Task: estimate the RPBE//rev-vdW-DF2 result for CHNH2* → NH2* + CH* on hex. MoSi2(10-11) (Si-term.) (remark: not checked against measurements).
Answer: reaction energy (each species adsorbed separately) -1.02 eV

Task: estimate the r2SCAN+rVV10 result for vacancy-compensated Ba-doped Hf0.5Zr0.5O2 (monoclinic, P21/c) with 6.25% Ba on cation sites and 3.12% vacancies on O sites (clamped to the polar phase's (111) plane at -2% biaxial strain, in its own lowest orientation, one quasi-random Hf15Zr15Ba2O62 cell).
Answer: mean Bader charge of Ba 1.53 e, mean Bader charge of Hf 2.71 e, mean Bader charge of Zr 2.67 e and mean Bader charge of O -1.35 e

Q: What does rev-vdW-DF2 give for I adatom on Rh(111) precovered with 6.0 I atoms per nm² (1.01 nm² cell) (remark: this method missed its lab check on clean surfaces)?
A: The adsorption energy (negative if bound) is -2.31 eV and the change in adsorption energy from the clean surface (positive if weaker) is 1.08 eV.

Task: estimate the r2SCAN+rVV10 result for non-polar orthorhombic (Pbcn) Hf0.5Zr0.5O2 with Gd on 3.12% of the cation sites and F on 1.56% of the anion sites (stress-free, one quasi-random Zr16Hf15GdO63F cell) (remark: not checked against measurements).
Answer: shortest edge of the pseudocubic cell 4.985 Å, middle edge of the pseudocubic cell 5.203 Å and longest edge of the pseudocubic cell 5.664 Å

Task: estimate the PBEsol result for anatase TiO2 with 5 Hf for Ti in 8 formula units (one quasi-random cell, stress-free) (remark: the same calculation in r2SCAN+rVV10 missed its lab check; these methods wrongly put other TiO2 phases below rutile).
Answer: energy relative to the rutile phase -55.5 meV per formula unit

Q: What does B2GP-PLYP-D3(BJ)//ωB97X-D3(BJ) give for dissociative electron attachment to gas-phase Rh(O)H2 yielding H⁻ and Rh(O)H (remark: not checked against measurements)?
A: The thermochemical threshold energy at 0 K is 1.62 eV.

Task: estimate the PBE0-D3(BJ)//ωB97X-D3(BJ) result for the gas-phase dissociation ZrH2Cl → ZrH2 + Cl (remark: not checked against measurements; a structure keeps a stray imaginary mode).
Answer: bond dissociation energy at 0 K 5.25 eV

Q: What does transition-state theory on r2SCAN+rVV10 give for the reaction Hf(OiPr)4 → Hf(OiPr)3* + OiPr* (Hf(OiPr)4 = tetraisopropoxohafnium) on bare Mo(110) (1.54 nm² cell, gas at 10 Pa) (remark: this method missed its lab check on sticking probabilities; the product can fall back, so it assumes a further step that takes 1 s)?
A: The log10 of the net rate per site in s⁻¹, ignoring competing reactions (150 °C) is 3.6, the log10 of the net rate per site in s⁻¹, ignoring competing reactions (250 °C) is 3.2, the log10 of the net rate per site in s⁻¹, ignoring competing reactions (350 °C) is 2.9 and the log10 of the net rate per site in s⁻¹, ignoring competing reactions (450 °C) is 2.7.